Computed values

a shorted capacitor of wurtzite Al0.67Sc0.33N (0001) between Ti-ended TiN(111) electrodes, 8 cation planes thick, ordered alloy with zigzag chains of the rarer cation, rock-salt TiN strained to fit the film, single domain, with 1/3 N added for each outermost cation at its top interface, polarized away from the top interface, planes counted from the interface that the polarization points away from by r²SCAN+rVV10 (remark: not checked against measurements; the electrode is strained by up to 5.6%; an interface reacted) → local density of states at the Fermi energy in cation plane 7 0.0079 per eV per cation, local density of states at the Fermi energy in cation plane 8 0.026 per eV per cation
amorphous InGaZnO4 with 6.9 OH groups/nm², C atom (bonded to 3 H and N; C-N 1.46 Å) of intact adsorbed ZrCp(NMe2)3, adsorbed at an areal density of 0.86/nm² by r²SCAN on r²SCAN+rVV10 geometries (remark: one small patch, and a learned potential made the glass; the surface is metastable, as it has a lower form; at best metastable, as a reacted form is lower) → Bader charge on C in the ground state 0.34 e, Q_Bader of C (final state, incl. core-hole charge) -0.79 e, core-hole-induced increase in the adsorbate's Bader electron count (overestimates CT) 0.10
organosilicate glass (SiCOH) with CH3/Si = 1 (Si22C22O33H66 model), reaction Si-O + H2O → Si-OH + H-O of one molecule with one Si-O bond, one site picked for a low-lying TS, d(Si–O) = 1.62 Å, ∠Si–O–Si = 152°, attacked Si bound to 3 O + 1 C, leaving O to 2 Si by r²SCAN+rVV10 (remark: barely checked against measurements; the glass is a bond-switching model; probably about 0.2 eV too low, to judge by coupled cluster on molecules) → TS energy (relative to the isolated molecule and bare glass) 0.97 eV, ΔE‡ relative to the molecule's lowest minimum beside the bond 1.27 eV
gaseous Mo(OMe)4, name: tetramethoxomolybdenum by ωB97M-V without VV10//ωB97X-D3(BJ) (remark: a ground state's spin is unsure) → molecular dipole moment 0.01 D
HfO2 (space group Pca21), F on O's site next to a vacancy of Hf, in its lowest form at each charge by HSE06 (remark: its two charges lie on unlike sites or axes; not checked against measurements) → (-/3-) charge transition level above the VBM 1.74 eV, pressure coefficient of ε(-1/-3) − E_V 9 meV/GPa, pressure dependence of the (-1/-3) level depth below E_C, d(E_C − E_T)/dP 0 meV/GPa
amorphous In-Ga-Zn oxide (In:Ga:Zn = 3:2:1), Zn atom (bonded to 4 O at 1.87 to 2.27 Å), defect-free, quenched sample 2 by r2SCAN (remark: such values missed their lab check; a learned potential made the glass; the sign means little, as η is near 1) → ⁶⁷Zn quadrupole coupling C_Q (eQV_zz/h) 35.0 MHz, asymmetry η_Q of the quadrupole coupling tensor 0.98
the reaction CH2C(O)CHCO* + O* → CHC(O)CHCO* + OH* on Co(0001) by r²SCAN+rVV10//rev-vdW-DF2 (remark: not checked against measurements) → ΔE_r (each adsorbed species calculated separately) 0.68 eV
amorphous In-Ga-Zn-O (In:Ga:Zn = 5:1:3), 20 O atoms (those within 4 Å of the defect) at an O vacancy holding one H (charge +1; as H on metal; the missing O was bonded to 3 In and 1 Zn; nearest metals Zn at 1.6 Å, In at 2.1 Å, In at 2.6 Å, Zn at 3.0 Å and In at 3.0 Å) by r2SCAN (remark: not checked against measurements; a learned potential made the glass; without the cell's charged background, about 0.2 eV higher per unit of positive charge) → average defect-induced change in the initial-state O 1s binding energy of the same atoms 0.03 eV
RuCl(OH) → RuCl + OH (gas phase) by CCSD(T)//ωB97X-D3(BJ) (remark: not checked against measurements) → bond dissociation energy at 0 K 3.93 eV
gaseous HfCl3(Me-amd), name: trichloro(N,N'-dimethylacetamidinato)hafnium by r²SCAN-D4//ωB97X-D3(BJ) (remark: not checked against measurements) → vertical ionization energy 8.38 eV, AIE 8.03 eV, vertical electron affinity (VEA) 0.27 eV, adiabatic electron affinity E_ea 0.66 eV, VDE (anion) 1.72 eV
adsorbed BF3 on bare Ni(111), molecular adsorption, coverage 1.20 nm⁻² by rev-vdW-DF2 (remark: the same calculation in r2SCAN+rVV10 missed its lab check) → E_ad (negative values indicate attraction to the surface) -0.19 eV
single Mn atom adsorbed on clean GaN(10-10) by PBEsol (remark: the same calculation in r2SCAN+rVV10 missed its lab check on barriers; a lower route may have been missed) → hopping barrier along the easiest diffusion direction 0.507 eV, adatom migration barrier for hopping in the second most favourable direction 1.495 eV
a-Si3N4 slab terminated by NH2 (4.3 nm⁻²) and NH (4.3 nm⁻²), reaction N-H* + Hf(OtBu)4 → N-Hf(OtBu)3* + tBuOH (Hf(OtBu)4 = tetrakis(tert-butoxo)hafnium) at a full inhibitor layer of acetylacetone (enol) (bound by Hacac + NH2* → C5H7O2* + NH3; 3.4 per nm²), 1.16 nm² supercell by rev-vdW-DF2//r²SCAN+rVV10 (remark: not checked against measurements; crowded by its periodic images; from a constrained structure, not a true saddle; its edge-sharing tetrahedra may be unusually reactive; one patch of a glass that a learned potential made; other bonds change too; the slab has a lower form) → reaction barrier from the adsorbed state 8.34 eV
orthorhombic TiSi2 (titanium disilicide) (space group Cmcm, No. 63), F diffusing interstitially, highest saddle point for diffusion in the (010) plane, F coordinated by 2 Si and 1 Ti by r2SCAN → d_min(F-Si) 1.68 angstrom, d_min(F-Ti) 2.03 angstrom, distance from F to the nearest ideal Si lattice site 1.07 angstrom, F jump distance 1.36 angstrom
Fe + Ga system (two neutral atoms in free space), unrestricted formalism, lowest electronic state obtained by scalar-relativistic r²SCAN → ⟨S**2⟩ at r = 0.6 Å 0.76, ⟨S**2⟩ at r = 0.7 Å 0.76, ⟨S**2⟩ at r = 0.8 Å 0.77, ⟨S**2⟩ at r = 0.9 Å 0.81, ⟨S**2⟩ at r = 1 Å 0.77, ⟨S**2⟩ at r = 1.1 Å 0.76
the gas-phase oxidative addition IrCl(CO)2 + HCl → IrHCl2(CO)2 by ωB97X-D3(BJ) → ΔS‡ (298 K, 1 bar, singlet path, vs. separated reactants) -148.5 J/(mol K), ΔZPVE from the separated reactants to the singlet TS 0.1 kJ/mol
the gas-phase dissociation CF3C≡CH⁻ → CF3⁻ + C2H, parent molecule: 3,3,3-trifluoropropyne by ωB97M-V//ωB97X-D3(BJ) (remark: not checked against measurements; the ion is at best metastable) → dissociation energy D_0 3.56 eV
amorphous In-Ga-Zn-O (In:Ga:Zn = 1:3:2), O atom (bonded to 2 Ga and 1 Zn; 3.50 Å from the defect) at interstitial H (charge +1; as a hydroxyl; nearest metals Ga at 2.4 Å, Zn at 2.5 Å, Zn at 2.8 Å, Zn at 2.9 Å and Zn at 2.9 Å) by HSE06 on r²SCAN geometries (remark: such values missed their lab check; a learned potential made the glass) → nuclear quadrupole coupling constant C_Q of ¹⁷O 4.23 MHz
reaction step from MoO2Cl2* and SiH3* to MoO2Cl* and SiH3Cl* on the Mo(321) facet by optB88-vdW//rev-vdW-DF2 (remark: the same calculation in rev-vdW-DF2 missed its lab check; only an estimate, as no saddle converged; further bonds break past the saddle) → E_act vs. separately adsorbed reactants 1.69 eV
KNbO3(001) thin-film capacitor (polar tetragonal P4mm phase) with Rh-terminated RhAl(001) electrodes at zero bias (short circuit), film: 17 cation layers, termination: KO, electrodes: RhAl (CsCl prototype) strained to the film, model: abrupt single-domain by PBEsol with a finer k-mesh on r²SCAN+rVV10 geometries (remark: the same calculation in r2SCAN+rVV10 missed its lab check; the electrode is strained by up to 5.6%; carriers spilled into the film in r2SCAN+rVV10, so barriers and fields reflect a pinned band edge, not the interface; includes any change in the interface's bonding) → n-type SBH difference between polarization states (away from minus toward the electrode) 0.68 eV
Ga–N bond rupture by aqueous H3PO4 attack on the [Ga(OH)3–NH2]⁻ cluster used to model GaN in alkali, 1 M etchant, 3 more waters treated explicitly, bond from the metal to the incoming group forms first by r²SCAN-D4/SMD//B3LYP-D4 (remark: this method missed its lab check; the change with temperature is unreliable; the metal has fewer neighbors than in many solids, so may react far more easily than its film; the metal may hold too few waters; ωB97M-V's barriers on metals are below measured ones) → log10 k (Eyring, per bond, k in s⁻¹, 80 °C, 1 M etchant) 8.0, log10 k (Eyring, per bond, k in s⁻¹, 160 °C, 1 M etchant) 8.9
hexagonal Ru (ruthenium metal) (space group P63/mmc, No. 194), free-standing (0001) slab, 2.99 nm thick,, 14 monolayers by r2SCAN → N(E_F) 0.921 states/(eV atom)
diffusion of the Al vacancy in bulk RuAl by RPBE (remark: the same calculation in r2SCAN missed its lab check; not relaxed in its magnetic state) → E_m 2.48 eV
SiO2 on pseudomorphic Si0.75Ge0.25(110) with the in-plane lattice constant of Si, Si dangling bond (backed by three Si, a centre of the Pb family) near the interface, 0.9 Å into the Si0.75Ge0.25 from interface 1, total charge 0, reaction: Si• + H2O → Si-OH + H by r²SCAN+rVV10 (remark: one path at one site in one model; the bonds that change differ from those named; the released atom ends up bonded, not free; not checked against measurements) → E_TS relative to neutral DB + H2O(g) 0.43 eV, formation energy of the final state from the neutral dangling bond and gas-phase H2O -0.33 eV
gas-phase dissociative electron attachment e⁻ + Hmmp → CH3OCH2C(CH3)2 + OH⁻, parent molecule: 1-methoxy-2-methyl-2-propanol by B2GP-PLYP-D3(BJ)//ωB97X-D3(BJ) (remark: not checked against measurements) → reaction threshold energy from thermochemistry at 0 K 2.30 eV
orthorhombic ScSi (scandium monosilicide) (space group Cmcm, No. 63), (1 1 1)-oriented surface, outer planes as cut: Si/Sc/Sc/Si at depths of 0.0/0.1/0.7/0.9 Å, axes: 4.0 × 9.9 × 3.7 Å by r²SCAN+rVV10//rev-vdW-DF2 (remark: not checked against measurements) → work function 4.16 eV
HfO2 on In-terminated InP(001), model's only O atom bonded to two Hf and two In in the amorphous HfO2 in a stack by PBEsol on HSE06 geometries (remark: atoms' shifts narrowly missed their lab check; one small model of the interface) → initial-state O 1s core-level shift relative to the mean line inside amorphous HfO2 0.74 eV
NH2⁺ + SnH3 + 2e⁻ fragmentation channel of gas-phase SnH3(NH2) under electron impact by ωB97M-V//ωB97X-D3(BJ) (remark: not checked against measurements) → reaction threshold energy from thermochemistry at 0 K 14.23 eV
Cr_Mo–H_ad complex in free-standing monolayer 2H-MoS2 by rev-vdW-DF2 (remark: such values missed their lab check) → (+/0) charge transition level above the VBM 0.56 eV, (+/0) charge transition level below the CBM 1.16 eV, charge-state transition energy E(+1/0) on the absolute vacuum scale -5.60 eV, (0/-) charge transition level above the VBM 1.81 eV, (0/-) charge transition level below the CBM -0.08 eV, charge-state transition energy E(0/-1) on the absolute vacuum scale -4.35 eV
SiH2(NEt2)2 adsorbed on Si(100)-(2×1), with one OH and one H on each dimer, and every OH on the same side of the row, molecular adsorption, coverage 0.42 nm⁻² by HSE06-D3//r²SCAN+rVV10 (remark: not checked against measurements) → E_ad (negative values indicate attraction to the surface) -0.82 eV
gas-phase dissociative ionization e⁻ + AlBr3(PMe3) → AlBr3 + PMe3⁺ + 2 e⁻ by PBE0-D3(BJ)//ωB97X-D3(BJ) (remark: not checked against measurements) → reaction threshold energy from thermochemistry at 0 K 9.32 eV
Si monovacancy on B20 RhSi(111) with Si termination, unreconstructed, termination with the lowest surface energy by r2SCAN (remark: this method missed its lab check on pure metals' adatoms; this ideal face wouldn't be stable in equilibrium) → migration energy 1.04 eV, Arrhenius activation energy for diffusion (formation + migration), stoichiometric material at 300 °C 1.46 eV